DFT results

[GGA-PBE] ordered Fe2As0.5P0.5 (P4mm) (remark: not the ground state): DOS near EF (about ±0.4 eV) = 0.967 states/eV per atom, highest spin magnetic moment among all atomic sites = 2.367 μB
[r²SCAN] Cu3Au-type Ni3Pt (111), slab thickness = 10.6 Å (remark: doubtful): DOS near EF (about ±0.2 eV) = 0.924 states/eV per atom